We ran r²SCAN on Na2SrC2O6 [P1, #1] and found that its heat of formation is -2.10 eV atom⁻¹.